DFT results

[r²SCAN] TcNb15C16 (space group Im-3m, #229): Young's modulus = 511 GPa